Relaxed structures from a DFT study of these cases:
- an O vacancy with added F near the interface of amorphous La2O3 on amorphous SiO2
- an O vacancy near the interface of amorphous La2O3 on amorphous SiO2

They can include metastable forms and reference structures, such as a clean host or a free molecule. Learned potentials proposed many of the starting structures, and made any amorphous part.

A periodic cell (FLa36O123Si35, net moment 1 μB), relaxed in HSE06:
195
Lattice="11 0 0 0 11 0 0 0 26.0342" pbc="T T T"
Si 1.363 3.879 0.084
La 4.897 10.466 0.054
O 5.684 8.127 0.263
O 0.961 8.19 0.313
La 1.326 0.857 0.473
O 7.402 10.813 0.563
O 9.961 0.421 0.836
La 8.731 3.01 0.81
O 2.73 3.336 0.849
O 0.119 3.234 0.89
La 10.331 6.473 0.94
O 3.022 10.459 1.084
La 2.808 7.074 1.405
O 6.077 3.332 1.552
O 8.826 4.95 2.241
O 5.388 10.636 2.418
La 7.232 9.038 2.473
O 0.922 6.198 2.611
O 9.463 8.24 2.561
La 6.482 5.387 2.769
O 1.269 0.851 2.927
O 8.566 2.036 2.877
O 4.117 5.75 2.929
La 10.057 0.033 3.291
La 2.74 3.891 3.319
La 6.303 1.627 3.39
O 2.831 8.332 3.379
La 3.169 10.613 3.449
O 6.376 7.528 4.001
O 3.959 2.191 4.123
La 9.567 3.885 4.296
La 0.089 7.524 4.283
O 7.915 10.239 4.383
O 6.895 4.13 4.518
O 0.989 3.698 4.82
O 0.256 9.775 4.908
O 10.161 1.628 5.035
La 3.991 7.152 4.967
La 1.332 1.54 5.649
O 3.568 4.925 5.6
O 6.393 1.538 5.679
O 9.993 5.75 5.674
La 7.388 8.518 6.03
O 2.969 10.668 5.983
O 1.764 7.34 6.092
La 5.345 3.527 6.194
La 8.456 0.963 6.404
La 1.439 5.093 6.757
O 5.234 8.16 6.85
La 1.239 9.446 7.044
O 8.748 3.079 7.509
O 1.514 2.704 7.648
O 9.003 7.992 7.582
O 7.318 10.288 7.622
La 4.793 10.461 7.697
O 10.512 0.105 7.793
La 8.848 5.663 7.892
O 6.285 4.95 8.057
O 5.009 1.976 8.237
O 10.948 5.159 8.616
O 2.764 9.867 8.68
O 2.922 5.263 8.85
La 10.547 2.679 9.059
La 4.818 6.718 9.06
La 9.116 9.808 9.106
La 7.025 2.911 9.206
La 3.163 2.813 9.341
O 5.169 9.075 9.807
O 8.817 1.328 9.972
O 8.578 4.409 10.108
La 1.237 5.812 10.484
F 0.274 8.828 10.46
O 1.147 3.508 10.683
O 2.701 1.124 10.929
La 2.938 9.753 10.891
O 6.024 6.501 11.13
O 3.138 7.183 11.09
O 6.51 2.382 11.511
O 4.135 3.756 11.489
O 8.523 9.907 11.464
La 6.451 8.771 11.648
La 8.053 5.373 12.022
La 8.538 1.193 12.187
Si 5.376 3.147 12.361
O 4.937 10.477 12.413
La 2.031 2.494 12.559
O 10.696 6.28 12.64
La 10.169 8.746 12.688
La 4.269 6.058 12.768
O 0.01 1.434 12.987
O 1.496 9.624 13.038
O 5.988 4.412 13.143
O 1.925 4.993 13.141
O 8.845 3.404 13.225
O 4.623 2.042 13.341
O 8.199 7.607 13.425
Si 4.758 0.439 13.668
Si 0.587 5.606 13.815
O 5.692 7.683 13.862
O 9.503 10.672 14.016
O 3.307 0.17 14.356
Si 10.598 0.774 14.419
Si 2.03 10.157 14.45
Si 7.109 7.737 14.624
O 6.062 0.327 14.65
Si 9.458 3.503 14.699
O 10.757 4.497 14.673
O 0.998 6.795 14.899
O 0.88 0.079 15.173
O 9.947 2.043 15.255
O 2.533 8.878 15.328
O 3.555 6.332 15.418
O 7.311 9.136 15.433
O 8.301 4.1 15.692
O 7.394 6.583 15.732
Si 2.261 7.347 15.728
Si 6.686 10.526 15.919
O 5.666 4.731 16.21
Si 7.26 5.124 16.383
Si 4.258 5.401 16.608
O 7.805 0.416 16.682
O 5.46 10.262 16.94
O 3.134 4.295 16.975
O 2.112 7.335 17.341
O 0.992 2.876 17.744
O 4.496 6.407 17.853
Si 8.297 1.157 18.025
O 7.63 5.158 17.975
O 9.905 1.339 18.109
O 7.586 2.598 18.206
Si 2.401 3.519 18.189
Si 3.348 7.423 18.401
O 3.928 8.901 18.542
Si 5.197 9.877 18.475
O 3.425 2.356 18.632
Si 10.771 2.543 18.76
O 9.789 3.827 18.919
Si 8.17 3.945 18.901
O 6.531 9.154 19.088
O 4.843 0.216 19.308
O 7.875 0.341 19.34
O 1.989 4.513 19.408
Si 3.778 1.307 19.805
O 2.862 6.927 19.83
Si 7.623 9.92 20.016
O 0.376 2.163 20.222
O 9.067 9.213 20.238
O 2.442 0.544 20.293
O 7.668 4.076 20.431
Si 2.522 5.528 20.543
O 4.414 2.185 21.01
Si 1.114 1.013 21.102
O 3.863 4.837 21.107
O 0.348 8.212 21.198
O 0.063 10.804 21.192
Si 10.274 9.411 21.325
O 6.87 10.165 21.414
O 1.502 5.939 21.741
Si 4.416 3.544 21.877
Si 7.476 3.834 22.01
Si 1.358 7.494 22.244
O 2.881 8.103 22.227
O 5.897 3.877 22.374
O 1.646 1.559 22.531
O 8.025 2.384 22.511
O 9.56 9.399 22.759
O 8.162 5.014 22.851
Si 6.327 10.104 22.896
O 4.773 9.703 23.071
O 3.525 3.332 23.211
Si 3.883 8.391 23.441
O 6.399 0.557 23.6
O 0.849 7.785 23.743
O 7.182 9.033 23.745
Si 2.472 2.193 23.781
O 4.909 7.211 23.817
Si 7.567 1.668 23.904
O 9.002 7.138 24.044
Si 8.762 8.71 23.953
Si 8.309 5.691 24.311
O 8.815 0.877 24.585
O 1.38 2.994 24.688
O 3.378 1.329 24.799
O 3.053 8.71 24.806
O 0.963 10.351 24.754
Si 1.35 8.839 24.938
O 6.987 2.712 24.955
O 6.861 5.984 25.016
Si 5.513 6.855 25.307
O 9.196 4.92 25.366
O 9.195 9.328 25.375
La 4.864 3.529 25.724
Si 8.84 10.844 25.883
O 1.358 5.455 25.984
O 4.531 5.8 26.022

A periodic cell (FLa36O123Si35, net moment 1 μB), relaxed in HSE06:
195
Lattice="11 0 0 0 11 0 0 0 26.0342" pbc="T T T"
La 4.9 10.459 0.044
Si 1.356 3.873 0.085
O 5.678 8.119 0.256
O 0.951 8.182 0.304
La 1.325 0.845 0.465
O 7.401 10.808 0.556
O 9.956 0.421 0.835
La 8.729 2.998 0.822
O 2.727 3.334 0.845
O 0.116 3.23 0.898
La 10.328 6.462 0.946
O 3.02 10.432 1.066
La 2.8 7.074 1.389
O 6.06 3.328 1.563
O 8.824 4.944 2.244
O 5.383 10.633 2.408
La 7.245 9.04 2.461
O 0.928 6.176 2.6
O 9.478 8.246 2.568
La 6.482 5.386 2.773
O 1.27 0.824 2.907
O 8.557 2.03 2.894
O 4.119 5.769 2.918
La 10.062 0.026 3.296
La 2.748 3.917 3.303
La 6.295 1.621 3.402
O 2.756 8.319 3.384
La 3.17 10.593 3.429
O 6.365 7.532 3.981
O 3.911 2.185 4.137
La 9.59 3.894 4.297
La 0.144 7.542 4.279
O 7.908 10.253 4.359
O 6.89 4.125 4.521
O 1.004 3.726 4.808
O 0.24 9.776 4.945
O 10.203 1.639 5.024
La 3.978 7.165 4.965
La 1.391 1.562 5.598
O 3.579 4.944 5.596
O 6.367 1.522 5.689
O 10.003 5.76 5.68
O 2.994 10.659 5.945
La 7.361 8.503 6.013
O 1.77 7.358 6.126
La 5.349 3.541 6.204
La 8.474 0.961 6.371
La 1.452 5.096 6.77
O 5.218 8.168 6.822
La 1.256 9.48 7.087
O 8.752 3.065 7.481
O 1.515 2.671 7.633
O 7.302 10.31 7.577
La 4.811 10.519 7.62
O 8.816 7.925 7.668
O 10.439 0.038 7.802
La 8.851 5.622 7.879
O 6.307 4.95 8.044
O 5.011 1.982 8.224
O 10.966 5.125 8.623
O 2.808 10.053 8.685
O 2.946 5.216 8.842
La 10.545 2.662 9.052
La 4.831 6.707 9.055
La 9.018 9.798 9.101
La 7.029 2.891 9.202
La 3.155 2.755 9.348
O 5.218 9.057 9.799
O 8.791 1.329 9.956
O 8.601 4.38 10.085
La 1.293 5.764 10.477
O 1.154 3.451 10.681
F 8.815 7.452 10.748
La 3.049 9.78 10.875
O 2.765 1.118 10.993
O 6.052 6.49 11.102
O 3.184 7.164 11.053
O 6.515 2.394 11.499
O 4.136 3.762 11.489
O 8.529 9.96 11.493
La 6.506 8.741 11.644
La 8.099 5.396 11.989
La 8.543 1.212 12.187
Si 5.386 3.16 12.353
O 5.032 10.488 12.395
La 2.042 2.485 12.586
O 10.698 6.272 12.634
La 10.12 8.73 12.715
La 4.289 6.055 12.756
O 0.004 1.434 12.981
O 1.469 9.592 12.989
O 6.003 4.425 13.13
O 1.933 4.995 13.125
O 8.851 3.425 13.228
O 4.646 2.05 13.34
O 8.205 7.608 13.491
Si 4.783 0.444 13.643
Si 0.595 5.603 13.806
O 5.693 7.69 13.852
O 9.504 10.665 14.032
O 3.302 0.151 14.26
Si 10.6 0.772 14.414
Si 2.027 10.137 14.389
O 6.045 0.339 14.676
Si 9.467 3.511 14.701
O 10.776 4.492 14.673
Si 7.088 7.739 14.658
O 1.006 6.792 14.888
O 0.899 0.069 15.137
O 9.953 2.044 15.251
O 2.554 8.869 15.273
O 3.563 6.319 15.41
O 7.276 9.137 15.468
O 8.314 4.114 15.7
Si 2.276 7.347 15.705
O 7.348 6.586 15.768
Si 6.664 10.537 15.941
O 5.661 4.703 16.22
Si 7.252 5.115 16.395
Si 4.256 5.388 16.606
O 7.797 0.418 16.694
O 3.125 4.288 16.975
O 5.438 10.287 16.964
O 2.121 7.357 17.317
O 0.985 2.869 17.748
O 4.489 6.399 17.848
Si 8.291 1.155 18.035
O 7.62 5.152 17.987
O 9.899 1.337 18.113
O 7.579 2.595 18.216
Si 2.4 3.504 18.189
Si 3.344 7.421 18.391
Si 5.191 9.877 18.494
O 3.422 2.336 18.622
O 3.929 8.894 18.557
Si 10.764 2.541 18.766
O 9.783 3.825 18.927
Si 8.163 3.942 18.912
O 6.53 9.152 19.092
O 4.84 0.207 19.344
O 7.874 0.34 19.352
O 1.995 4.489 19.418
Si 3.769 1.304 19.813
O 2.836 6.917 19.81
Si 7.624 9.916 20.02
O 0.365 2.159 20.228
O 9.067 9.207 20.236
O 2.432 0.542 20.297
O 7.659 4.073 20.441
Si 2.517 5.522 20.539
O 4.395 2.197 21.011
Si 1.104 1.01 21.107
O 3.866 4.854 21.113
O 0.35 8.21 21.19
O 0.054 10.801 21.201
Si 10.272 9.403 21.325
O 6.875 10.155 21.42
O 1.494 5.931 21.734
Si 4.405 3.554 21.881
Si 7.467 3.828 22.018
Si 1.356 7.487 22.235
O 2.882 8.089 22.219
O 5.888 3.872 22.386
O 1.639 1.557 22.534
O 8.015 2.377 22.515
O 9.556 9.378 22.759
O 8.157 5.006 22.859
Si 6.325 10.095 22.9
O 4.771 9.692 23.07
O 3.509 3.341 23.212
Si 3.882 8.378 23.435
O 6.394 0.547 23.605
O 0.844 7.777 23.733
Si 2.465 2.194 23.781
O 4.912 7.201 23.81
O 7.18 9.025 23.752
Si 7.562 1.659 23.908
Si 8.76 8.7 23.958
O 8.994 7.127 24.061
Si 8.303 5.678 24.321
O 8.815 0.866 24.578
O 1.368 2.981 24.693
O 0.961 10.342 24.745
O 3.378 1.331 24.794
O 3.048 8.693 24.798
Si 1.345 8.829 24.929
O 6.985 2.698 24.966
O 6.853 5.967 25.025
Si 5.507 6.846 25.303
O 9.19 4.905 25.374
O 9.197 9.322 25.377
La 4.862 3.524 25.724
Si 8.84 10.839 25.879
O 1.351 5.448 25.975
O 4.517 5.795 26.012

A periodic cell (FLa36O123Si35, charge -1), relaxed in HSE06:
195
Lattice="11 0 0 0 11 0 0 0 26.0342" pbc="T T T"
Si 1.341 3.878 0.089
La 4.884 10.444 0.06
O 5.666 8.103 0.241
O 0.955 8.181 0.311
La 1.304 0.851 0.474
O 7.385 10.798 0.543
O 9.944 0.406 0.825
La 8.702 3.006 0.82
O 0.097 3.223 0.884
O 2.707 3.337 0.851
La 10.309 6.481 0.984
O 3.001 10.453 1.059
La 2.786 7.023 1.409
O 6.093 3.305 1.552
O 8.799 4.962 2.239
O 5.374 10.589 2.397
La 7.23 9.008 2.452
O 0.891 6.162 2.623
O 9.486 8.281 2.581
La 6.474 5.336 2.817
O 1.242 0.832 2.897
O 8.569 2.03 2.857
O 4.108 5.726 2.904
La 10.034 0.015 3.297
La 2.755 3.84 3.342
La 6.321 1.549 3.439
O 2.743 8.3 3.379
La 3.146 10.612 3.438
O 3.992 2.124 4.008
O 6.372 7.495 3.974
La 9.617 3.9 4.288
La 0.181 7.573 4.321
O 7.857 10.289 4.306
O 6.949 4.062 4.55
O 1.017 3.642 4.851
O 10.123 1.642 5.015
La 3.977 7.16 4.965
O 0.251 9.81 4.977
O 3.611 4.904 5.58
O 6.283 1.445 5.749
La 1.261 1.478 5.705
O 10.051 5.75 5.672
O 3.023 10.659 5.891
La 7.346 8.53 6.016
O 1.808 7.358 6.124
La 5.395 3.556 6.247
La 8.455 0.995 6.434
La 1.479 5.072 6.784
O 5.203 8.201 6.777
La 1.317 9.485 7.164
O 8.722 3.089 7.495
La 4.847 10.625 7.527
O 8.812 7.93 7.626
O 7.328 10.307 7.582
O 10.483 0.096 7.71
O 1.5 2.671 7.66
La 8.88 5.646 7.887
O 6.344 4.982 8.028
O 5.039 2.052 8.24
O 10.977 5.083 8.607
O 2.857 10.407 8.648
O 2.964 5.195 8.822
La 10.549 2.702 9.096
La 4.828 6.7 9.068
La 9.118 9.77 9.097
La 7.036 2.934 9.246
La 3.131 2.677 9.378
O 5.154 9.022 9.785
O 8.793 1.338 9.936
O 8.629 4.394 10.106
La 1.327 5.821 10.447
O 1.165 3.454 10.704
F 8.737 7.447 10.698
La 2.998 9.806 10.809
O 2.779 1.125 11.085
O 6.064 6.472 11.107
O 3.231 7.112 11.05
O 8.519 9.963 11.449
O 6.527 2.371 11.525
O 4.159 3.749 11.495
La 6.494 8.75 11.604
La 8.113 5.421 12.006
La 8.561 1.192 12.168
Si 5.399 3.148 12.372
O 5.027 10.479 12.399
La 2.04 2.521 12.621
O 10.702 6.273 12.647
La 10.18 8.735 12.632
La 4.311 6.05 12.757
O 0.01 1.447 12.984
O 1.503 9.588 13.011
O 6.021 4.414 13.146
O 8.858 3.421 13.225
O 1.954 5.017 13.153
O 4.657 2.047 13.366
O 8.226 7.627 13.457
Si 4.791 0.436 13.645
Si 0.603 5.608 13.815
O 5.714 7.696 13.852
O 9.524 10.656 14.008
O 3.333 0.14 14.312
Si 10.609 0.766 14.404
Si 2.046 10.141 14.407
Si 7.121 7.748 14.63
O 6.073 0.331 14.664
Si 9.478 3.499 14.693
O 10.791 4.478 14.672
O 1.004 6.784 14.917
O 0.913 0.083 15.141
O 9.955 2.032 15.253
O 2.546 8.875 15.315
O 3.574 6.334 15.425
O 7.303 9.129 15.475
O 8.33 4.102 15.702
O 7.389 6.582 15.736
Si 2.274 7.348 15.72
Si 6.684 10.53 15.927
O 5.678 4.72 16.22
Si 7.275 5.121 16.377
Si 4.273 5.399 16.607
O 7.809 0.411 16.696
O 5.452 10.285 16.95
O 3.146 4.292 16.976
O 2.126 7.342 17.337
O 0.999 2.872 17.743
O 4.504 6.399 17.86
Si 8.302 1.159 18.028
O 7.639 5.161 17.975
O 9.91 1.338 18.115
O 7.593 2.601 18.204
Si 2.409 3.515 18.185
Si 3.356 7.42 18.398
Si 5.2 9.881 18.478
O 3.429 2.349 18.63
O 3.94 8.896 18.554
Si 10.777 2.544 18.759
O 9.797 3.829 18.918
Si 8.177 3.948 18.898
O 6.541 9.161 19.08
O 4.845 0.212 19.327
O 7.88 0.354 19.352
O 1.993 4.506 19.407
Si 3.778 1.306 19.81
O 2.856 6.925 19.823
Si 7.627 9.927 20.013
O 0.377 2.164 20.223
O 9.07 9.219 20.231
O 2.441 0.544 20.296
O 7.675 4.074 20.428
Si 2.52 5.528 20.538
O 4.407 2.191 21.012
Si 1.113 1.015 21.106
O 3.862 4.843 21.107
O 0.337 8.208 21.196
O 0.065 10.803 21.194
Si 10.27 9.412 21.325
O 6.869 10.159 21.409
O 1.491 5.935 21.73
Si 4.413 3.55 21.88
Si 7.477 3.823 22.006
Si 1.347 7.488 22.241
O 2.867 8.099 22.214
O 5.898 3.88 22.362
O 1.643 1.566 22.531
O 8.014 2.366 22.497
O 9.548 9.403 22.754
O 8.175 4.991 22.851
Si 6.313 10.102 22.888
O 4.759 9.695 23.044
O 3.518 3.341 23.209
Si 3.872 8.386 23.427
O 6.377 0.557 23.584
O 0.84 7.774 23.739
O 7.169 9.035 23.739
Si 2.465 2.204 23.785
O 4.899 7.205 23.792
Si 7.554 1.657 23.896
Si 8.749 8.706 23.944
O 8.982 7.133 24.004
Si 8.305 5.686 24.307
O 8.798 0.853 24.566
O 1.368 3.003 24.683
O 0.949 10.338 24.741
O 3.371 1.338 24.796
O 3.044 8.703 24.791
O 6.979 2.706 24.94
Si 1.342 8.829 24.938
O 6.848 5.975 24.99
Si 5.495 6.835 25.284
O 9.19 4.936 25.375
O 9.182 9.31 25.37
La 4.854 3.501 25.758
Si 8.825 10.83 25.874
O 1.331 5.454 25.988
O 4.506 5.776 25.98

A periodic cell (FLa36O123Si35, charge -1), relaxed in HSE06:
195
Lattice="11 0 0 0 11 0 0 0 26.0342" pbc="T T T"
Si 1.365 3.884 0.093
La 4.888 10.462 0.08
O 5.677 8.115 0.262
O 0.977 8.196 0.331
La 1.315 0.867 0.487
O 7.394 10.801 0.559
O 9.955 0.411 0.827
La 8.729 3.023 0.82
O 0.117 3.23 0.881
O 2.724 3.326 0.857
La 10.332 6.489 0.985
O 3.016 10.502 1.093
La 2.822 7.05 1.44
O 6.113 3.312 1.531
O 8.824 4.946 2.265
O 5.388 10.623 2.413
La 7.195 9.009 2.484
O 9.434 8.23 2.552
O 0.908 6.247 2.665
O 8.573 2.021 2.849
La 6.471 5.355 2.785
O 1.245 0.863 2.919
O 4.101 5.684 2.926
La 10.044 0.008 3.29
O 3.012 8.353 3.339
La 6.321 1.595 3.392
La 2.704 3.821 3.366
La 3.152 10.644 3.483
O 6.395 7.477 4.01
O 4.017 2.16 4.061
La 9.516 3.841 4.355
La 10.973 7.492 4.353
O 7.896 10.2 4.386
O 6.896 4.074 4.511
O 0.95 3.618 4.873
O 0.28 9.76 4.877
O 10.072 1.577 5.035
La 3.992 7.121 4.97
O 3.557 4.859 5.583
O 6.385 1.496 5.682
O 9.961 5.726 5.678
La 1.206 1.447 5.782
O 1.758 7.296 6.037
La 7.413 8.504 6.041
O 2.927 10.666 5.993
La 5.341 3.489 6.197
La 8.433 0.946 6.469
La 1.449 5.054 6.756
O 5.226 8.147 6.831
La 1.179 9.365 7.062
O 9.269 8.11 7.384
O 8.741 3.092 7.479
O 7.314 10.221 7.646
O 10.597 0.191 7.702
O 1.519 2.713 7.685
La 4.761 10.42 7.693
La 8.898 5.761 7.954
O 6.26 4.942 8.052
O 5.005 1.967 8.225
O 10.954 5.148 8.598
O 2.737 9.786 8.649
O 2.917 5.261 8.843
La 10.533 2.699 9.065
La 4.821 6.71 9.056
La 9.152 9.787 9.106
La 7.025 2.944 9.185
La 3.177 2.824 9.351
O 5.122 9.069 9.796
O 8.805 1.32 9.912
O 8.619 4.369 10.103
F 0.316 9.14 10.442
La 1.215 5.803 10.503
O 1.144 3.507 10.696
O 2.712 1.125 10.918
La 2.913 9.745 10.879
O 5.96 6.471 11.142
O 3.079 7.186 11.108
O 8.495 9.971 11.45
O 6.505 2.41 11.495
O 4.123 3.76 11.504
La 6.473 8.755 11.588
La 8.065 5.414 11.971
La 8.535 1.214 12.146
Si 5.377 3.161 12.367
O 4.95 10.473 12.398
La 2.041 2.486 12.559
La 10.151 8.747 12.613
O 10.721 6.287 12.672
La 4.261 6.066 12.769
O 0.008 1.439 12.966
O 1.498 9.598 13.039
O 8.855 3.435 13.209
O 5.977 4.418 13.163
O 1.93 4.97 13.187
O 4.633 2.036 13.336
O 8.2 7.621 13.414
Si 4.759 0.43 13.649
Si 0.596 5.603 13.848
O 5.692 7.693 13.859
O 9.483 10.682 13.989
O 3.3 0.167 14.334
Si 10.583 0.775 14.39
Si 2.021 10.155 14.439
Si 7.111 7.742 14.609
O 6.048 0.319 14.656
Si 9.453 3.51 14.687
O 10.748 4.507 14.707
O 1.01 6.782 14.942
O 0.87 0.086 15.151
O 9.939 2.043 15.235
O 3.572 6.361 15.444
O 2.523 8.896 15.351
O 7.312 9.129 15.447
O 8.291 4.084 15.694
O 7.401 6.58 15.716
Si 2.268 7.363 15.748
Si 6.682 10.521 15.914
O 5.668 4.739 16.229
Si 7.266 5.127 16.373
Si 4.267 5.419 16.622
O 7.798 0.417 16.682
O 5.46 10.258 16.946
O 3.137 4.315 16.988
O 2.123 7.353 17.364
O 1.003 2.88 17.745
O 4.504 6.413 17.88
Si 8.3 1.162 18.015
O 7.642 5.166 17.969
O 9.909 1.345 18.096
O 7.59 2.603 18.204
Si 2.407 3.531 18.194
Si 3.356 7.431 18.421
Si 5.207 9.883 18.482
O 3.434 2.369 18.635
O 3.94 8.907 18.575
Si 10.776 2.545 18.752
O 9.797 3.831 18.912
Si 8.178 3.952 18.894
O 6.542 9.164 19.095
O 4.855 0.228 19.309
O 7.891 0.351 19.338
O 1.987 4.515 19.42
Si 3.79 1.319 19.806
O 2.857 6.933 19.845
Si 7.634 9.934 20.019
O 0.374 2.16 20.216
O 9.076 9.223 20.241
O 2.453 0.556 20.294
O 7.683 4.08 20.427
Si 2.521 5.532 20.554
O 4.426 2.195 21.009
Si 1.122 1.021 21.102
O 3.868 4.845 21.108
O 0.34 8.207 21.216
O 0.083 10.802 21.19
Si 10.28 9.417 21.333
O 6.881 10.185 21.414
O 1.501 5.938 21.754
Si 4.426 3.554 21.878
Si 7.489 3.829 22.006
O 2.873 8.107 22.233
Si 1.354 7.492 22.262
O 5.91 3.891 22.361
O 1.648 1.578 22.527
O 8.024 2.371 22.497
O 9.559 9.426 22.763
O 8.187 4.996 22.854
Si 6.322 10.117 22.893
O 4.77 9.704 23.043
O 3.534 3.341 23.208
Si 3.882 8.4 23.442
O 6.382 0.57 23.593
O 7.179 9.047 23.74
Si 2.474 2.209 23.783
O 4.903 7.217 23.813
O 0.852 7.781 23.762
Si 7.564 1.667 23.9
Si 8.758 8.719 23.945
O 8.995 7.146 23.989
Si 8.319 5.701 24.305
O 8.801 0.858 24.575
O 1.387 3.023 24.68
O 3.377 1.34 24.793
O 3.059 8.727 24.807
O 0.958 10.35 24.756
O 6.994 2.725 24.938
O 6.866 5.997 24.992
Si 1.355 8.843 24.956
Si 5.511 6.849 25.3
O 9.205 4.956 25.377
O 9.189 9.316 25.375
La 4.862 3.51 25.748
Si 8.83 10.834 25.884
O 1.359 5.461 26.018
O 4.537 5.785 26.009
